Simulation summary

Calculations on Si-terminated TaSi$_2$(10$\bar{1}$2) with one Si atom in the surface plane replaced by Ge with r²SCAN+rVV10 on rescaled rev-vdW-DF2 geometries (remark: the same calculation in rev-vdW-DF2 missed its lab check on pure metals) yield a substitution energy of Ge for Si relative to bulk Ge and bulk Si of -0.14 eV and an E$_{segr}$ from a like site at 4.2 Å depth to this site (negative if exothermic) of -0.60 eV.

Calculations on Ge in place of one Ni atom in the top plane of the ferromagnetic Ni(111) surface with RPBE on rescaled rev-vdW-DF2 geometries (remark: the same calculation in rev-vdW-DF2 missed its lab check on pure metals) yield a Ge_Ni defect formation energy (μ_Ge from solid Ge, μ_Ni from ferromagnetic bulk Ni) of -1.45 eV and an E$_{segr}$ from a like site at 4.0 Å depth to this site (negative if exothermic) of -0.72 eV.

Calculations on Sn-doped Ru(0001) (one substitutional dopant, site 2.1 Å below the surface) with r²SCAN+rVV10 on rescaled rev-vdW-DF2 geometries (remark: the same calculation in rev-vdW-DF2 missed its lab check on pure metals) yield an energy to substitute tin for ruthenium, with solid α-tin and solid ruthenium as reservoirs of 0.70 eV and an E$_{segr}$ from a like site at 4.2 Å depth to this site (negative if exothermic) of -0.02 eV.

Calculations on W in place of one Si atom 3.0 Å below the Si-terminated NiSi2(111) surface (W relaxes off the site) with r²SCAN+rVV10 on rescaled rev-vdW-DF2 geometries (remark: the same calculation in rev-vdW-DF2 missed its lab check on pure metals) yield a substitution energy of W for Si relative to bulk W and bulk Si of 1.91 eV and an E$_{segr}$ from a like site at 4.6 Å depth to this site (negative if exothermic) of 0.09 eV.

Calculations on substitutional Br on one Al site 5.3 Å below the Al-terminated Al$_3$Ta(110) surface with RPBE on rescaled rev-vdW-DF2 geometries (remark: the same calculation in rev-vdW-DF2 missed its lab check on pure metals) yield a ΔE for host + HBr(g) → host with Br replacing one Al + ½ H$_2$(g) + Al(s) of 4.29 eV.

Calculations on B in place of one Ti atom 2.2 Å below the TiN(100) surface (off-site relaxation of B) with RPBE on rescaled rev-vdW-DF2 geometries (remark: the same calculation in rev-vdW-DF2 missed its lab check on pure metals; run without spin, though it may be magnetic) yield an energy change on replacing one titanium atom with boron drawn from gaseous BH$_3$ less 3/2 H$_2$, the removed atom going to solid titanium of 3.08 eV.

Calculations on As in place of one Mo atom 2.1 Å below the Mo(110) surface with RPBE on rescaled rev-vdW-DF2 geometries (remark: the same calculation in rev-vdW-DF2 missed its lab check on pure metals) yield an energy change on replacing one molybdenum atom with arsenic drawn from gaseous AsH$_3$ less 3/2 H$_2$, the removed atom going to solid molybdenum of 0.28 eV and an E$_{segr}$ from a like site at 4.4 Å depth to this site (negative if exothermic) of 0.18 eV.

With RPBE on rescaled rev-vdW-DF2 geometries, we obtain for substitutional Zn on one Al site 5.4 Å below the Al-terminated Al$_3$Ti(110) surface (remark: the same calculation in rev-vdW-DF2 missed its lab check on pure metals) a substitution energy of Zn for Al relative to bulk Zn and bulk Al of 0.50 eV.

With RPBE on rescaled rev-vdW-DF2 geometries, we obtain for Ti-doped Pd(100) (one substitutional dopant, site 1.9 Å below the surface) (remark: the same calculation in rev-vdW-DF2 missed its lab check on pure metals) a substitution energy of Ti for Pd relative to bulk Ti and bulk Pd of -3.39 eV and an E$_{segr}$ from a like site at 3.9 Å depth to this site (negative if exothermic) of -0.17 eV.

Calculations on W in place of one Ni atom 4.2 Å below the Al/Ni-terminated NiAl(110) surface with r²SCAN+rVV10 on rescaled rev-vdW-DF2 geometries (remark: the same calculation in rev-vdW-DF2 missed its lab check on pure metals) yield a W_Ni defect formation energy (μ_W from solid W, μ_Ni from ferromagnetic bulk Ni) of 2.59 eV.

With RPBE on r²SCAN geometries, we obtain for Ti on Mo's site in amorphous MoN (mean over sites) (remark: not checked against measurements; a learned potential made the glass) an E$_{sub}$ (vs. bulk Ti and bulk Mo) of -2.03 eV.

Calculations on the CoSi(100) slab with one Cl atom substituted at the Co site 4.3 Å below its Co/Si-terminated surface with BEEF-vdW on rescaled rev-vdW-DF2 geometries (remark: the same calculation in rev-vdW-DF2 missed its lab check on pure metals; the clean slab may be magnetic; metastable, as a structure with a displaced host atom lies lower) yield an energy to replace cobalt with chlorine, using ferromagnetic solid cobalt and gas-phase HCl minus ½ H$_2$ as reservoirs of 6.77 eV.

With r²SCAN+rVV10 on rescaled rev-vdW-DF2 geometries, we obtain for Cu in place of one Co atom in the top plane of the ferromagnetic Co(0001) surface (remark: the same calculation in rev-vdW-DF2 missed its lab check on pure metals) a Cu_Co defect formation energy (μ_Cu from solid Cu, μ_Co from ferromagnetic bulk Co) of 0.16 eV and an E$_{segr}$ from a like site at 4.0 Å depth to this site (negative if exothermic) of -0.32 eV.

With RPBE on rescaled rev-vdW-DF2 geometries, we obtain for the Nb_Si defect in the terminating Si plane of the C54 TiSi$_2$(111) surface (lattice parameters a < b < c, Nb moves off the lattice site on relaxation) (remark: the same calculation in rev-vdW-DF2 missed its lab check on pure metals; the clean surface is partly reconstructed) a substitution energy of Nb for Si relative to bulk Nb and bulk Si of 1.34 eV and an E$_{segr}$ from a like site at 4.4 Å depth to this site (negative if exothermic) of -0.07 eV.

Calculations on a single Ta_Rh defect on a site 2.2 Å under the stepped (211) surface of Rh with rev-vdW-DF2 (remark: this method missed its lab check on pure metals) yield a substitution energy of Ta for Rh relative to bulk Ta and bulk Rh of -2.37 eV and an E$_{segr}$ from a like site at 4.5 Å depth to this site (negative if exothermic) of -0.49 eV.

Calculations on the RuAl(110) slab with one Pt atom substituted at the Al site 2.1 Å below its Al/Ru-terminated surface with rev-vdW-DF2 (remark: this method missed its lab check on pure metals) yield a substitution energy of Pt for Al relative to bulk Pt and bulk Al of 1.63 eV and an E$_{segr}$ from a like site at 4.2 Å depth to this site (negative if exothermic) of -0.07 eV.